{"formula": "Hf2Te3", "sg": "R-3, rhombohedral", "xc": "G₀W₀@r2SCAN", "band narrowing at E_F from r2SCAN to G0W0 [%]": 2, "G0W0 occupied bandwidth (r2SCAN starting point) [eV]": 6.85, "G0W0 quasiparticle weight at the Fermi level (r2SCAN starting point)": 0.68}
{"formula": "HfTa2Te6", "sg": "C2/m, monoclinic", "xc": "G₀W₀@r2SCAN", "band narrowing at E_F from r2SCAN to G0W0 [%]": -3, "G0W0 occupied bandwidth (r2SCAN starting point) [eV]": 6.11, "G0W0 quasiparticle weight at the Fermi level (r2SCAN starting point)": 0.678}
{"formula": "SrMgIn3", "sg": "I-4m2, tetragonal", "xc": "G₀W₀@r2SCAN", "band narrowing at E_F from r2SCAN to G0W0 [%]": 1, "G0W0 occupied bandwidth (r2SCAN starting point) [eV]": 8.95, "G0W0 quasiparticle weight at the Fermi level (r2SCAN starting point)": 0.723}
{"formula": "Zr2Si", "sg": "I4/mcm, tetragonal", "xc": "G₀W₀@r2SCAN", "band narrowing at E_F from r2SCAN to G0W0 [%]": 3, "G0W0 occupied bandwidth (r2SCAN starting point) [eV]": 10.16, "G0W0 quasiparticle weight at the Fermi level (r2SCAN starting point)": 0.70}
{"formula": "tetragonal BaZn2As2", "xc": "G₀W₀@r2SCAN", "band narrowing at E_F from r2SCAN to G0W0 [%]": -17, "G0W0 occupied bandwidth (r2SCAN starting point) [eV]": 5.90, "G0W0 quasiparticle weight at the Fermi level (r2SCAN starting point)": 0.757}
{"formula": "TaS2", "sg": "P6_3/mmc, hexagonal", "xc": "G₀W₀@r2SCAN", "band narrowing at E_F from r2SCAN to G0W0 [%]": -2, "G0W0 occupied bandwidth (r2SCAN starting point) [eV]": 6.61, "G0W0 quasiparticle weight at the Fermi level (r2SCAN starting point)": 0.642}